formula & symmetry & functional & remark & enthalpy of formation [eV atom⁻¹] \\
\hline
tetragonal Al2 La1 O6 Y1 & I-42m & PBE & doubtful: it includes the strain energy of another functional's geometry & -3.23 \\